Computed values

1. WMg3P4 (P-3): r2SCAN+rVV10 volume 19.2 Å³/atom
2. Be7Mg3H20 (P21): r2SCANh volume 8.6 Å³/atom